DFT results

V_O + H near the interface of a-SiO2 on a-InGaZnO4, 5.6 Å into the a-SiO2 from interface 1; DFT-r2SCAN (remark: one site in one model; the passivant doesn't stay bonded at the defect; an unsure charge correction; its depth differs with its charge; not checked against measurements); binding energy (positive if bound) relative to a free H atom (Fermi level at the VBM of amorphous InGaZnO4): 4.48 eV; binding energy (positive if bound) relative to a free H atom (Fermi level at mid-gap of amorphous InGaZnO4): 3.73 eV